Simulation summary

* Al2GaInO6 [R3, rhombohedral], 62% unlike-species pairs, R3 ordering: DFT (LDA) (remark: doubtful: it includes the strain energy of another functional's geometry) relative energy vs. the R3 ordering with 25% heteroatomic pairs 7.340 meV/atom
* Mg2GeSiO6 [R3], R3 order with 75% unlike pairs: DFT-PBE relative energy vs. the R3 ordering with 25% heteroatomic pairs 72.91 meV/atom